Computed values

BaHfO2S in P4/mmm; r2SCAN; electron effective mass: 0.40 m_e
KInP2S7 in C2, -2.25% biaxial strain in the (001) plane, other dimensions held; LDA; electron effective mass: 1.04 m_e